{"formula": "orthorhombic GaScCa2S5", "sg": "#36", "xc": "r²SCAN shifted to the HSE06 gap", "static index of refraction (electronic only)": 2.38, "ε_∞": 5.67, "index of refraction n for 589 nm light": 2.51, "birefringence in the long-wavelength limit": 0.042, "birefringence at 589 nm": 0.060, "Abbe's number": 14}
{"formula": "cubic Zn4Zr", "sg": "#225", "xc": "r2SCAN", "intensity reflection coefficient at 450 nm [%]": 50, "intensity reflection coefficient at 550 nm [%]": 53, "intensity reflection coefficient at 633 nm [%]": 54, "intensity reflection coefficient at 650 nm [%]": 54}